Simulation summary

Zr3Ni6Al2 (Im-3m), ion: Ni, by: vacancy, directions: 1 by r²SCAN (on a learned potential's structures, which DFT didn't relax again where its forces were small, with any size correction from that potential's own relaxations) => migration energy for vacancy-mediated Ni diffusion along the most favorable pathway 1.20 eV